{"formula": "LiCu4Mg9BeAl5Te20", "sg": "P1", "xc": "r²SCAN+rVV10", "net moment [μB/atom]": 0.00}
{"formula": "CuAg3Au2", "sg": "C2/m", "xc": "r²SCAN", "density [g/cm³]": 13.14, "energy above competing phases [meV/atom]": 42, "cohesive energy [eV/atom]": 3.23, "states at Fermi level [per eV per atom]": 0.26}
{"formula": "MgNiIn4Al4F30", "sg": "P-1", "xc": "r²SCAN+rVV10", "density [g/cm³]": 4.33, "energy above competing phases [meV/atom]": 8, "cohesive energy [eV/atom]": 4.67}
{"formula": "Ca3Ga2As2S2", "sg": "R-3m", "case": "V_S[0] center, S-rich", "xc": "r²SCANh", "defect formation energy [eV]": 5.38}
{"formula": "KCuZrSe3", "sg": "Cmcm", "xc": "GGA-PBEsol", "shear modulus [GPa]": 21, "Young's modulus [GPa]": 54}
{"formula": "Sc2Si", "sg": "I4/mcm", "xc": "r²SCAN", "energy of formation [eV/atom]": -0.60}
{"formula": "LuPt2Cu", "sg": "P4/mmm", "xc": "r²SCAN", "energy of formation [eV/atom]": -0.93}
{"formula": "Ni5Sb4O15", "sg": "P-3", "xc": "HSE06", "computed band gap [eV]": 1.44}
{"formula": "PdPtSi2", "sg": "Pmc21", "xc": "r²SCAN", "volume [Å³/atom]": 14.9}
{"formula": "Pt3Sb", "sg": "I4/mmm", "xc": "r²SCAN", "volume [Å³/atom]": 16.8}
{"formula": "Ti48Si15Bi", "sg": "P-6m2", "xc": "r²SCAN", "energy of formation [eV/atom]": -0.45}
{"formula": "LuYAl2O6", "sg": "Pmn2_1", "xc": "HSE06", "computed band gap [eV]": 7.67}
{"formula": "β-V2N", "sg": "P-31m", "xc": "r²SCAN", "shear modulus [GPa]": 151, "Young's modulus [GPa]": 385}
{"formula": "Zr2Sn2C", "sg": "P-3m1", "xc": "r²SCAN", "density [g/cm³]": 7.11, "cohesive energy [eV/atom]": 5.58, "states at Fermi level [per eV per atom]": 0.878}
{"formula": "Ca2Ge3O8", "sg": "C2/m", "xc": "r²SCAN", "density [g/cm³]": 4.68, "energy above competing phases [meV/atom]": 18, "cohesive energy [eV/atom]": 5.33}
{"formula": "LiPtPb", "sg": "F-43m", "case": "(111) surface", "xc": "r²SCAN+rVV10", "surface energy [J/m2]": 0.80}
{"formula": "MnCo2Rh6", "sg": "P-31m", "xc": "r²SCAN", "bulk modulus [GPa]": 230}
{"formula": "NiIr7", "sg": "Fm-3m", "xc": "r²SCAN", "computed band gap [eV]": 0.00}
{"formula": "LuAlTe3", "sg": "Pnnm", "case": "V_Te[0] center", "xc": "HSE06+D3", "change of the net moment by a vacancy [μB]": 0.00}
{"formula": "CuAlGe2N4", "sg": "Pc", "xc": "r²SCAN", "volume [Å³/atom]": 10.9}
{"formula": "Zr4W3Mo3Re2 (10-1) surface", "sg": "C2/m", "xc": "r²SCAN", "surface energy [J/m2]": 3.16}
{"formula": "LaAl2N3", "sg": "Cmc21", "xc": "GGA-PBEsol", "density [g/cm³]": 4.97, "energy above competing phases [meV/atom]": 50}
{"formula": "SrAlBO4", "sg": "I-4", "xc": "HSEsol", "energy of formation [eV/atom]": -3.05}
{"formula": "Li4CdGe2TeSe6", "sg": "C2", "xc": "the study of doping limits (r²SCAN, against HSE06's band edges)", "n-type doping limit below the conduction-band bottom [eV]": 0.97, "p-type doping limit above the valence-band top [eV]": 0.97, "lower doping limit [eV]": 0.97}
{"formula": "Hg2Ga2S5", "sg": "C2", "xc": "DD-r²SCANH with spin-orbit coupling", "computed band gap [eV]": 2.54}
{"formula": "MgMnO4 (001) surface", "sg": "P-1", "xc": "r²SCAN", "surface energy [J/m2]": 0.45}
{"formula": "Nb3I6F", "sg": "Cmce", "xc": "r²SCAN+rVV10", "volume [Å³/atom]": 33.1}
{"formula": "Na2ZnNiO4", "sg": "P2/c", "xc": "r²SCANh", "computed band gap [eV]": 2.14}
{"formula": "ScCu14Al", "sg": "Amm2", "xc": "r²SCAN", "shear modulus [GPa]": 47, "Young's modulus [GPa]": 128}
{"formula": "CuHfF7", "sg": "P2_1", "xc": "r²SCAN+rVV10", "bulk modulus [GPa]": 78}
{"formula": "FeAlSi", "sg": "I4mm", "xc": "r²SCAN", "energy of formation [eV/atom]": -0.23}
{"formula": "MgCdZn3O5", "sg": "P21/c", "case": "(011) surface", "xc": "r²SCAN", "surface energy [J/m2]": 0.93}